Computed values

rev-vdW-DF2 gives CH3OH(a) → CH2OH(a) + H(a) on the Ir(100) facet (remark: this method missed its lab check) an activation barrier from the adsorbed reactant of 0.53 eV and an energy of the transition state relative to the gas-phase reactant of -0.23 eV.